Compound & System & Method & Remark & Onset of the O K-edge absorption (where the cross-section reaches 0.25 Mb) [eV] & Centroid of the O K-edge absorption (over 528 to 548 eV) [eV] & Peak energy of the O K-edge absorption (1st of 3 peaks) [eV] & Peak energy of the O K-edge absorption (2nd of 3 peaks) [eV] & Peak energy of the O K-edge absorption (3rd of 3 peaks) [eV] \\
\hline
amorphous InGaZnO4 (cooled at 270 K/ps) & O atom (neighbours Ga at 1.79 Å (which has 4 O), Zn at 2.01 Å (5 O), In at 2.06 Å (6 O)), defect-free, quenched sample 8, 1 eV broadening, energy scale calibrated to ZnO's measured peak & r2SCAN with a full core hole & such values missed their lab check; a learned potential made the glass & 531.73 & 538.62 & 534.2 & 539.6 & 542.3 \\